We ran PET-OMat-S (machine-learned potential) on TiNbCo3Al3 [P-4m2] and found that its lowest optical phonon at the zone centre (negative if imaginary) is 104.0 cm⁻¹.

We ran SevenNet-0 (machine-learned potential) on tetragonal Bi2FeO6Ru [P4/mmm, tetragonal] and found that its lowest optical phonon at the zone centre (negative if imaginary) is -270.4 cm⁻¹.

We ran rigid-ion Morse (force field) on orthorhombic CaO6SrZr2 [Imm2, orthorhombic] and found that its lowest optical phonon at the zone centre (negative if imaginary) is 72.12 cm⁻¹.

We ran MACE-MPA-0 (machine-learned potential) on hexagonal Co6TaW [P-6m2, hexagonal] and found that its lowest optical phonon at the zone centre (negative if imaginary) is 94.15 cm⁻¹.

When Mg2Zn4SSe5 [P3m1] is calculated with GGA-PBE, the lowest optical phonon at the zone centre (negative if imaginary) is 29.75 cm⁻¹ and the mean electronic relative permittivity is 6.072.

When trigonal MoS2Se2W [P3m1, trigonal] ((0001) in-plane biaxial strain of -4.5%, no out-of-plane cell relaxation) is calculated with PBE+D3(BJ), the lowest optical phonon at the zone centre (negative if imaginary) is 38.38 cm⁻¹, the mean electronic relative permittivity is 13.81 and the long-wavelength refractive index (mean over directions) is 3.716.

We ran SevenNet-l3i5 (machine-learned potential) on rutile O2Ti [P4_2/mnm, tetragonal] (+1.5% (001) biaxial strain) and found that its lowest optical phonon at the zone centre (negative if imaginary) is -132.5 cm⁻¹.

We ran WC on cubic CoLiSc2 [Fm-3m, cubic] (remark: doubtful: differences from other cells or methods may come from unequal k-meshes, smearings or other settings) and found that its lowest optical phonon at the zone centre (negative if imaginary) is 159.4 cm⁻¹.

When orthorhombic ordered AlP0.25As0.75 [Amm2, orthorhombic] is calculated with DFT-LDA, the lowest optical phonon at the zone centre (negative if imaginary) is 74.27 cm⁻¹.

We ran PET-OMat-S (machine-learned potential) on trigonal B2NP [P3m1, trigonal] and found that its lowest optical phonon at the zone centre (negative if imaginary) is 143.2 cm⁻¹.

When tetragonal H4K2Mg [I4/mmm, tetragonal] (+3.6% (001) biaxial strain) is calculated with r2SCAN meta-GGA, the lowest optical phonon at the zone centre (negative if imaginary) is 104.5 cm⁻¹, the mean electronic relative permittivity is 2.931, the long-wavelength refractive index (mean over directions) is 1.712 and the birefringence (extraordinary less ordinary index) is -0.045.

When Co3Ni5B4 [Amm2] is calculated with PET-OMat-S (machine-learned potential), the lowest optical phonon at the zone centre (negative if imaginary) is 135.6 cm⁻¹.

We ran r²SCAN+rVV10 on tetragonal Bi2Pd and found that its lowest optical phonon at the zone centre (negative if imaginary) is 38.09 cm⁻¹.

We ran GGA-PBEsol on Sn2GeSi [P-4m2] and found that its lowest optical phonon at the zone centre (negative if imaginary) is 57.99 cm⁻¹.

We ran PET-MAD-S 1.6 (machine-learned potential) on GePb3C3Sn [Pm] and found that its lowest optical phonon at the zone centre (negative if imaginary) is 38.60 cm⁻¹.

We ran GGA-PBE on tetragonal O2Zr (-2.4% (110) biaxial strain) and found that its lowest optical phonon at the zone centre (negative if imaginary) is 111.4 cm⁻¹, its mean electronic relative permittivity is 5.547 and its long-wavelength refractive index (mean over directions) is 2.355. Experimentally, O2Zr (tetragonal, P42/nmc) has a refractive index of 2.05 (film, visible region, approximate). Experimentally, unstrained O2Zr (tetragonal, P42/nmc) has an electronic permittivity of 4.9 (average over directions).

We ran revPBE+U on tetragonal BaTiO3 [P4mm] and found that its lowest optical phonon at the zone centre (negative if imaginary) is -52.49 cm⁻¹, its mean electronic relative permittivity is 5.381, its long-wavelength refractive index (mean over directions) is 2.320 and its birefringence (extraordinary less ordinary index) is -0.137. Experimentally, it has an electronic permittivity of 5.76 (approximate, square of visible refractive index 2.4), a refractive index of 2.4 (average index) and a size of the birefringence of 0.072 (tetragonal, single crystal, at 546.1 nm).

We ran r2SCAN meta-GGA on wurtzite GaSb [P6_3mc, hexagonal] (uniaxial strain ∥ [11-20]: +1.2%) and found that its lowest optical phonon at the zone centre (negative if imaginary) is 38.64 cm⁻¹.

We ran GGA-PBE on tetragonal Br6KNa2Sb [P4/m, tetragonal] and found that its lowest optical phonon at the zone centre (negative if imaginary) is -107.2 cm⁻¹.

We ran SevenNet-l3i5 (machine-learned potential) on trigonal AuFe3Zn2 [P-3m1, trigonal] and found that its lowest optical phonon at the zone centre (negative if imaginary) is 66.91 cm⁻¹.

We ran PBE+D3(BJ) on In2AsSb [P-4m2] and found that its lowest optical phonon at the zone centre (negative if imaginary) is 37.65 cm⁻¹.

We ran PET-MAD-S 1.6 (machine-learned potential) on monoclinic ordered Si0.5Ge0.25Sn0.25 [Pm, monoclinic] (+4.5% (010) biaxial strain) and found that its lowest optical phonon at the zone centre (negative if imaginary) is 57.68 cm⁻¹.

We ran r²SCAN+D3(BJ)-ATM on spinel CdS4Y2 [Fd-3m, cubic] (1.5 GPa) and found that its lowest optical phonon at the zone centre (negative if imaginary) is 55.87 cm⁻¹, its mean electronic relative permittivity is 5.591, its long-wavelength refractive index (mean over directions) is 2.365 and its birefringence (extraordinary less ordinary index) is 0.000.

When rhombohedral N2SiZn [R3m, rhombohedral] is calculated with PET-MAD-S 1.6+D3(BJ) (machine-learned potential), the lowest optical phonon at the zone centre (negative if imaginary) is 180.9 cm⁻¹.

When a sheet of ScAsSe2Te (on the lattice of ScSbSe2Te) is calculated with PET-OMat-S (machine-learned potential), the lowest optical phonon at the zone centre (negative if imaginary) is 50.81 cm⁻¹.

When hexagonal LiMg10Pb [P-62m, hexagonal] is calculated with PET-OMat-S (machine-learned potential), the lowest optical phonon at the zone centre (negative if imaginary) is 57.45 cm⁻¹.

When Mg6S3SeTe2 [P3m1] is calculated with PET-OMat-S (machine-learned potential), the lowest optical phonon at the zone centre (negative if imaginary) is 25.99 cm⁻¹.

When dolomite-type C2CdMgO6 [R-3, rhombohedral] is calculated with GGA-PBEsol, the lowest optical phonon at the zone centre (negative if imaginary) is 132.2 cm⁻¹, the mean electronic relative permittivity is 3.123, the long-wavelength refractive index (mean over directions) is 1.767 and the birefringence (extraordinary less ordinary index) is -0.232.

When HfTe [P-6m2] is calculated with GGA-PBEsol, the lowest optical phonon at the zone centre (negative if imaginary) is 181.6 cm⁻¹.

We ran AM05 on Mg2CdZnO4 [Pm] and found that its lowest optical phonon at the zone centre (negative if imaginary) is 76.79 cm⁻¹.

When WVSb2 [P-6m2] is calculated with MACE-MPA-0 (machine-learned potential) (remark: doubtful: it relaxed to a cell whose proportions differ from the given one's by over 8%), the lowest optical phonon at the zone centre (negative if imaginary) is 110.6 cm⁻¹.

When tetragonal IrScSi3 [I4mm, tetragonal] is calculated with GGA-PBE, the lowest optical phonon at the zone centre (negative if imaginary) is 87.55 cm⁻¹.